We ran r2SCAN on tetragonal La2Ir4InAs3 in P-4m2, #115 and found that its average partial charge on lanthanum by Bader partitioning is 1.61 e, its average partial charge on iridium by Bader partitioning is -0.84 e, its average partial charge on indium by Bader partitioning is 0.62 e and its average partial charge on arsenic by Bader partitioning is -0.16 e.